First-principles data

Calculations on Ca$_5$Sb$_2$O$_2$ (P4/mmm) with G0W0 with spin-orbit coupling yield a computed bandgap energy of 1.93 eV. Calculations on InAu$_5$La (I$\bar{4}$m2) with r²SCAN yield a computed bandgap energy of 0.00 eV. Calculations on Hf$_3$Ba$_4$PoO$_{12}$ (P4/mbm) with HSE06 yield a computed bandgap energy of 2.05 eV. With r²SCAN, we obtain for LaPbCaF$_7$ (Imm2) a computed bandgap energy of 5.76 eV. With r²SCAN+rVV10, we obtain for Cd$_2$TaB$_3$O$_9$ (C2/c) a computed bandgap energy of 3.57 eV. With HSE06, we obtain for Ra3SnS4 (Cmc21) a computed bandgap energy of 2.72 eV. Calculations on Na3TaS4 (I-42m) with r²SCAN+rVV10 yield a computed bandgap energy of 3.11 eV. With HSE06, we obtain for Hg$_2$AsI (Pmma) a computed bandgap energy of 0.99 eV. With HSE06, we obtain for BiRhTh (F$\bar{4}$3m) a computed bandgap energy of 1.02 eV. With HSE06, we obtain for Zn$_3$PI$_3$ (Pm) a computed bandgap energy of 3.07 eV. With r²SCAN+rVV10, we obtain for Sc$_2$MgTe$_2$Br$_4$ (C2/m) a computed bandgap energy of 1.24 eV. Calculations on ZrCs$_2$O$_3$ (Cmcm) with GW (G0W0 from r²SCAN) yield a computed bandgap energy of 6.16 eV. With HSE06, we obtain for Al$_2$AgNaCl$_8$ (I$\bar{4}$) a computed bandgap energy of 5.19 eV. Calculations on ZnPtRb$_4$O$_2$ (C2/m) with HSE06 yield a computed bandgap energy of 1.43 eV. Calculations on Mg$_3$Ca$_4$H$_{14}$ (P$\bar{6}$2m) with r²SCAN+rVV10 yield a computed bandgap energy of 3.57 eV. With HSE06, we obtain for Ga2OSe2 (P-3m1) a computed bandgap energy of 3.00 eV. With r²SCAN+rVV10, we obtain for SiB$_2$O$_5$ (P1) a computed bandgap energy of 6.74 eV. With HSE06, we obtain for TaSrKO$_4$ (P4/nmm) a computed bandgap energy of 3.56 eV. Calculations on CsRb2VO4 (I-42m) with r²SCAN yield a computed bandgap energy of 4.17 eV. With HSE06, we obtain for GeTe$_3$I$_2$ (P$\bar{3}$m1) a computed bandgap energy of 1.08 eV. Calculations on SiPCl (Pca2$_1$) with HSE06 yield a computed bandgap energy of 3.64 eV. Calculations on KH$_3$Cl$_4$ (R3m) with HSE06 yield a computed bandgap energy of 7.02 eV. Calculations on SrTe$_3$ (Pm$\bar{3}$n) with r²SCAN+rVV10 yield a computed bandgap energy of 0.00 eV. Calculations on HfLiON (P4/mmm) with HSE06 yield a computed bandgap energy of 0.75 eV. With HSE06, we obtain for Mg5ScAl7Si5N18 (P1) a computed bandgap energy of 4.64 eV. With rev-vdW-DF2, we obtain for MgTl$_2$O$_2$ (R$\bar{3}$m) a computed bandgap energy of 0.97 eV. Calculations on CaSrIBr$_3$ (P2$_1$/c) with HSE06 yield a computed bandgap energy of 5.06 eV. Calculations on Cd$_4$Sc$_3$ (R$\bar{3}$) with r²SCAN yield a computed bandgap energy of 0.00 eV. With HSE06, we obtain for CdCs$_2$O$_2$ (Ibam) a computed bandgap energy of 2.89 eV. With r²SCAN, we obtain for Cu$_2$CaP$_2$ (P$\bar{3}$m1) a computed bandgap energy of 0.00 eV. Calculations on HgGaCl4 (P-1) with HSE06 yield a computed bandgap energy of 3.90 eV. With G0W0 with spin-orbit coupling, we obtain for RbBrCl$_2$ (Pnma) a computed bandgap energy of 5.31 eV.